ωB97M-V//ωB97X-D3(BJ) run on gas-phase reaction RuF5 + N2H4 → Ru(NH2NH)F4 + HF (remark: this method missed its lab check on transition metals' reaction enthalpies; spin-contaminated) finished: reaction enthalpy at 298 K = -196.3 kJ/mol, Gibbs energy of reaction at 100 °C and 1 bar = -190.0 kJ/mol, Gibbs energy of reaction at 200 °C and 1 bar = -188.4 kJ/mol, Gibbs energy of reaction at 300 °C and 1 bar = -187.0 kJ/mol, Gibbs energy of reaction at 400 °C and 1 bar = -185.9 kJ/mol
CCSD(T)//PBE0-D3(BJ) run on the gas-phase reaction PtF4 → PtF3 + F (remark: not checked against measurements; the program warned about an electronic state; spin-orbit coupling is treated only roughly) finished: reaction enthalpy at 298 K = 244.5 kJ/mol
rev-vdW-DF2//PBE0-D3(BJ) run on gas-phase reaction SiH3OC(CF3)(CHC(CF3)(O)) → SiHOC(CF3)(CHC(CF3)(O)) + H2 (remark: not checked against measurements; a ground state's spin is unsure) finished: reaction enthalpy at 298 K = 91.2 kJ/mol
ωB97M-V//ωB97X-D3(BJ) run on gas-phase silylation Nb((CH3)3CN)(N(CH3)2)3 + SiH4 → Nb((CH3)3CN)(N(CH3)2)2(SiH3) + HN(CH3)2 (remark: not checked against measurements) finished: reaction enthalpy at 298 K = 71.6 kJ/mol, Gibbs energy of reaction at 100 °C and 1 bar = 49.6 kJ/mol, Gibbs energy of reaction at 200 °C and 1 bar = 43.8 kJ/mol, Gibbs energy of reaction at 300 °C and 1 bar = 38.0 kJ/mol, Gibbs energy of reaction at 400 °C and 1 bar = 32.3 kJ/mol
ωB97M(2)//PBE0-D3(BJ) run on gas-phase reaction SiH3Cl + NH3 → SiH2Cl(NH2) + H2 finished: reaction enthalpy at 298 K = -53.7 kJ/mol
optB88-vdW//PBE0-D3(BJ) run on gas-phase reaction Zr(N(CH3)2)4 → Zr(CH3NCH2)(N(CH3)2)2 + HN(CH3)2 (remark: not checked against measurements) finished: reaction enthalpy at 298 K = 233.5 kJ/mol
ωB97M-V//ωB97X-D3(BJ) (ωB97X-V for some structures) run on the gas-phase addition RuOF4 + H2 → RuH(OH)F4 (remark: not checked against measurements; spin-contaminated; a species has a lower, rearranged form) finished: reaction enthalpy at 298 K = 40.5 kJ/mol, Gibbs energy of reaction at 100 °C and 1 bar = 64.7 kJ/mol, Gibbs energy of reaction at 200 °C and 1 bar = 71.7 kJ/mol, Gibbs energy of reaction at 300 °C and 1 bar = 78.7 kJ/mol, Gibbs energy of reaction at 400 °C and 1 bar = 85.7 kJ/mol
ωB97M-V//ωB97X-D3(BJ) (ωB97X-V for some structures) run on the gas-phase oxidative addition Ru(C6H6) + SiH4 → RuH(C6H6)(SiH3) (remark: this method missed its lab check on transition metals' reaction enthalpies) finished: reaction enthalpy at 298 K = -166.5 kJ/mol, Gibbs energy of reaction at 100 °C and 1 bar = -115.7 kJ/mol, Gibbs energy of reaction at 200 °C and 1 bar = -101.6 kJ/mol, Gibbs energy of reaction at 300 °C and 1 bar = -87.5 kJ/mol, Gibbs energy of reaction at 400 °C and 1 bar = -73.6 kJ/mol
ωB97M(2)//PBE0-D3(BJ) run on the gas-phase reaction CH3C(CH3)C(CH3)CH3 → CH3C(CH2)C(CH3)CH3 + H (remark: not checked against measurements) finished: reaction enthalpy at 298 K = 360.3 kJ/mol
ωB97M-V//PBE0-D3(BJ) run on gas-phase reaction LuEt3 → LuHEt2 + C2H4 (remark: not checked against measurements) finished: reaction enthalpy at 298 K = 112.4 kJ/mol, Gibbs energy of reaction at 298 K and 1 bar = 65 kJ/mol, Gibbs energy of reaction at 500 K and 1 bar = 30 kJ/mol, Gibbs energy of reaction at 700 K and 1 bar = -3 kJ/mol
r2SCAN-D4//ωB97X-D3(BJ) run on gas-phase reaction SiCl3(CH2CH2CH3) + Si(O)(OSiH3)2 → SiCl(OSiH3)2(OSiCl2(CH2CH2CH3)), second reactant: a molecular model of a silanone, which is an Si=O; surface modeled: silica (remark: not checked against measurements) finished: reaction enthalpy at 298 K = -318.8 kJ/mol
ωB97M(2)//PBE0-D3(BJ) run on gas-phase reaction ZrCl3(NiPr2) → ZrHCl3 + iPrN=CMe2 (remark: not checked against measurements) finished: reaction enthalpy at 298 K = 226.2 kJ/mol
CCSD(T)//ωB97X-D3(BJ) run on gas-phase ligand exchange between ScCl3 and AlH(CH3)2 to form ScHCl2 and Al(CH3)2Cl (remark: not checked against measurements) finished: reaction enthalpy at 298 K = 51.4 kJ/mol
ωB97M(2)//PBE0-D3(BJ) run on gas-phase reaction TaEtCl4 → TaHCl4 + C2H4 (remark: not checked against measurements) finished: reaction enthalpy at 298 K = 126.6 kJ/mol
r2SCAN-D4//PBE0-D3(BJ) run on the gas-phase reaction SiF3(OMe) → SiHF3 + HCHO (remark: not checked against measurements) finished: reaction enthalpy at 298 K = 206.4 kJ/mol
r2SCAN-D4//ωB97X-D3(BJ) run on gas-phase ligand exchange between TaI5 and SiH2Cl2 to form TaClI4 and SiH2ClI (remark: not checked against measurements) finished: reaction enthalpy at 298 K = -3.0 kJ/mol
PBE0-D3(BJ)//ωB97X-D3(BJ) (ωB97X-V for some structures) run on the gas-phase reaction MoOF4 + Si(OH)(NH2)3 → MoO(OSi(NH2)3)F3 + HF, second reactant: a molecular model of a silanol on nitride; surface modeled: silicon nitride (remark: not checked against measurements; the new group bends back onto the metal, which a surface may not allow) finished: reaction enthalpy at 298 K = -45.4 kJ/mol
ωB97M-V//PBE0-D3(BJ) run on gas-phase reaction Hf(NMe2)3(OiPr) → HfH(NMe2)3 + Me2CO (remark: not checked against measurements) finished: reaction enthalpy at 298 K = 214.2 kJ/mol, Gibbs energy of reaction at 298 K and 1 bar = 165 kJ/mol, Gibbs energy of reaction at 500 K and 1 bar = 129 kJ/mol, Gibbs energy of reaction at 700 K and 1 bar = 92 kJ/mol
PBE0-D3(BJ) run on gas-phase reaction TeMe2 + H2O → TeMe(OH) + CH4 (remark: not checked against measurements) finished: reaction enthalpy at 298 K = 18.1 kJ/mol, reaction entropy at 298 K and 1 bar = -1 J/(mol K)
ωB97M-V//PBE0-D3(BJ) run on the gas-phase reaction WH2Cp2 → WCp2 + H2 (remark: not checked against measurements) finished: reaction enthalpy at 298 K = 169.7 kJ/mol
CCSD(T)//PBE0-D3(BJ) run on gas-phase reaction CH3CH2CCH → CH3CHCCH + H (remark: not checked against measurements) finished: reaction enthalpy at 298 K = 371.4 kJ/mol
CCSD(T)//PBE0-D3(BJ) run on the gas-phase reaction Cd(OiPr)2 → CdH(OiPr) + Me2CO (remark: not checked against measurements) finished: reaction enthalpy at 298 K = 45.2 kJ/mol
ωB97M(2)//PBE0-D3(BJ) run on gas-phase reaction CH3CH2NHCH3 → CH3NHCH2 + CH3 finished: reaction enthalpy at 298 K = 347.2 kJ/mol
PBE0-D3(BJ) run on the gas-phase reaction MoCp2H2 → MoCp2 + H2 (remark: not checked against measurements) finished: reaction enthalpy at 298 K = 111.7 kJ/mol, reaction entropy at 298 K and 1 bar = 155 J/(mol K)